When a (100)-oriented surface of WHf in No. 65 (film thickness 11.7 Å) is calculated with DFT-PBEsol, the computed band gap is 0.00 eV.

We ran DFT-PBEsol on the (11-20) surface of NaMoSO in R3m (4.6 Å film) and found that its average nearest-neighbour interatomic distance is 2.144 angstrom, its separation of the film's two opposite outermost atomic planes is 4.358 angstrom and its closest atom–atom distance is 1.909 angstrom.

We ran DFT (LDA) on the point defect Vac_Se^× in ZnSe (zinc selenide) (in the selenium-rich limit, using a cell of 32 atoms) (remark: doubtful: it includes the strain energy of another functional's geometry) and found that its formation energy E_f is 4.30 eV.

When a (010)-oriented surface of Ni2GeSi in No. 31 (film thickness 5.3 Å) is calculated with DFT-PBE, the average nearest-neighbour interatomic distance is 2.354 angstrom, the separation of the film's two opposite outermost atomic planes is 4.557 angstrom and the closest atom–atom distance is 2.294 angstrom.

When ScTaGaAl in Pmm2 is calculated with DFT-PBE, the near-Fermi-level density of states (DOS, window half-width ≈ 0.2 eV) is 0.634 states/eV per atom and the ⟨vF⟩ is 3.923 10⁵ m/s.

We ran rSCAN on the point defect Sb_Sn (site 2 of 3) in Sn7Ir5 in No. 107 (14.3% Sb doping) and found that its near-Fermi-level density of states (DOS, window half-width ≈ 0.4 eV) is 0.233 states/eV per atom.

When the point defect Vac_Ag^× in AgCsF3 in No. 140 (30-atom simulation cell, with respect to the elemental phases) is calculated with PET-OMat-S (machine-learned potential), the formation energy E_f is 1.46 eV.

We ran HSE06@PBE on zinc-blende magnesium oxide and found that its computed band gap is 5.08 eV. Measurements on MgO (rock salt, Fm-3m) find a band gap of 7.7 eV.

When the (11-20) surface of FePtSi4 in R-3m (5.7 Å film) is calculated with DFT (LDA) (remark: doubtful), the vacuum work function is 5.06 eV.

When Ca3NP in Pm-3m is calculated with MACE-MPA-0 (machine-learned potential), the K0 is 69 GPa.

We ran DFT-PBEsol on a (11-20)-oriented surface of HgCd2SeTe2 in No. 156 (film thickness 4.5 Å) and found that its electron affinity is 3.65 eV.

We ran HSEsol on the point defect Vac_O^× (next to 2 Ti) in Pb2ZrTiO6 (PZT 50/50) in No. 6 (30 atoms per supercell) and found that its computed largest eigenvalue gap in the neighborhood of the Fermi level is 1.737 eV and its computed energy gap between occupied and unoccupied states is 1.550 eV.